TPSS run on rhombohedral CdF6Pt in No. 148 finished: computed band gap = 2.49 eV
r2SCAN run on GeSi3 in P-4m2, at 1 GPa finished: computed band gap = 0.54 eV